Computed values

tungsten molybdenum oxide (W3MoO12) (P4, no. 75)
functional: DFT-PBEsol
remark: without LO-TO splitting
highest-frequency Γ mode without LO–TO splitting: 1050 cm^-1